DFT results

lanthanum palladium phosphide (LaPd₄P₂) [P4₂/mnm, no. 136]; r2SCAN; a-axis lattice constant 7.903 Å; c-axis lattice parameter 3.752 Å
orthorhombic SrSnO3 [Pnma], In substituting for Sr, 1 in 8; r2SCAN; a-axis lattice constant 5.727 Å; lattice constant b 8.129 Å; c-axis lattice parameter 5.704 Å; average distance from the dopant site to its 8 nearest neighbors 2.609 Å; relative change in volume per atom 0.154 %
orthorhombic CuO₂Sr, substitutional calcium impurity at the strontium site, 1 in 8; r2SCAN; a-axis lattice constant 3.563 Å; lattice constant b 16.07 Å; c-axis lattice parameter 3.920 Å; average distance from the dopant site to its 7 nearest neighbors 2.522 Å; relative change in volume per atom -1.568 %
potassium indium phosphide (K₃InP₂) [Ibam, no. 72], substitutional gallium impurity at the indium site, 12.5% Ga; HSE06; a-axis lattice constant 7.722 Å; lattice constant b 14.42 Å; c-axis lattice parameter 6.794 Å; average distance from the dopant site to its 4 nearest neighbors 2.488 Å; relative change in volume per atom -0.849 %
Ba₂Rh₂Zn intermetallic [R3̄m, no. 166]; r2SCAN; a-axis lattice constant 4.511 Å; c-axis lattice parameter 28.24 Å; density ρ 5.463 g/cm^3; mean distance to the closest neighbouring atom 2.668 Å; shortest interatomic contact 2.612 Å
ScHf₃Pt₁₂ intermetallic [P4/mmm, no. 123]; r2SCAN; a-axis lattice constant 3.999 Å; c-axis lattice parameter 15.99 Å
indium gallium selenide (InGa₃Se₄) [Cm, no. 8]; HSE06+D3; a-axis lattice constant 33.85 Å; lattice constant b 3.817 Å; c-axis lattice parameter 6.626 Å; density ρ 5.059 g/cm^3; mean distance to the closest neighbouring atom 2.477 Å; ∠(a, c) of the conventional cell 101.1 °
calcium zinc gallium silicide (Ca₂Zn₃Ga₄Si) [C222, no. 21]; r2SCAN; a-axis lattice constant 5.816 Å; lattice constant b 5.821 Å; c-axis lattice parameter 10.99 Å
Ge₈Si₇Sn [P3m1, no. 156]; r2SCAN; a-axis lattice constant 7.907 Å; c-axis lattice parameter 6.531 Å
TiAg₃ intermetallic [Fm3̄m, no. 225]; r2SCAN; a-axis lattice constant 6.474 Å; density ρ 9.095 g/cm^3; mean distance to the closest neighbouring atom 2.803 Å; average distance between Ag and its 8 nearest neighbours 2.803 Å
YSc₄Ir₅ intermetallic [P4/mmm, no. 123]; r2SCAN; a-axis lattice constant 3.173 Å; c-axis lattice parameter 17.06 Å; density ρ 11.89 g/cm^3; mean distance to the closest neighbouring atom 2.789 Å; shortest interatomic contact 2.755 Å
IrAl₃ intermetallic [P6₃/mmc, no. 194], substitutional lead impurity at the aluminum site (3-fold site), 16.7% Pb; PBEsol; a-axis lattice constant 4.481 Å; c-axis lattice parameter 7.714 Å; average distance from the dopant site to its 3 nearest neighbors 2.635 Å; relative change in volume per atom 9.930 %